r2SCAN predicts that a neutral Si vacancy (3-fold site) in CaLa2Cu4Si4 in Immm (33-atom cell) has a DOS within ~0.4 eV of EF of 0.431 states/eV per atom.
PBEsol gives In8N4P2SbAs in #8 a DOS within ~0.4 eV of EF of 0.137 states/eV per atom and a formation energy referenced to the R3m phases of In4N2PAs and In4N2PSb of 3.077 meV atom⁻¹.
vdW-DF-C09 predicts that Y3Fe2B2N3 in #139 has a DOS within ~0.4 eV of EF of 0.302 states/eV per atom, a spin polarization near the Fermi level of -9.83 % and a max. atomic spin moment ms of 1.458 μ_B.
HISS predicts that Hf4Zr3C7 in #8 has a DOS within ~0.4 eV of EF of 0.092 states/eV per atom.
BEEF-vdW gives a neutral W-on-Nb antisite (site 2 of 4) in Nb4W3 in P1 (35-atom cell) a DOS within ~0.4 eV of EF of 0.790 states/eV per atom.
HSE06 gives Se substituting for Te in MoCu3Te4 in P-43m (1 in 16) a DOS within ~0.4 eV of EF of 0.560 states/eV per atom.
OFR2 gives Pd2B in Pnnm a DOS within ~0.4 eV of EF of 0.269 states/eV per atom.
HISS predicts that boron-site carbon in LaRu2In2B in #123 (1-in-4 replacement) has a DOS within ~0.4 eV of EF of 0.253 states/eV per atom.
HISS gives palladium-site gallium in TaPd in #129 (1-in-16 replacement) a DOS within ~0.4 eV of EF of 0.390 states/eV per atom.
HSE12 gives the neutral manganese vacancy (3-fold site) in Mn3ZnC2 in #194 (48 atoms per supercell) a DOS within ~0.4 eV of EF of 0.235 states/eV per atom, a spin polarization near the Fermi level of -2.51 %, a net μ_spin per cell of 60.48 μ_B and a max. atomic spin moment ms of 3.003 μ_B.
HSE06 gives Ca2Pt4Zn3Sn in #115 a DOS within ~0.4 eV of EF of 0.287 states/eV per atom.
HSE06 predicts that Pd2Co8Ni in C2/m (remark: doubtful: the cell isn't fully relaxed) has a DOS within ~0.4 eV of EF of 0.339 states/eV per atom, a spin polarization near the Fermi level of -32.81 % and a max. atomic spin moment ms of 2.346 μ_B.